First-principles data

ZrSbSe in Immm | LDA | volume: 22.3 Å³ per atom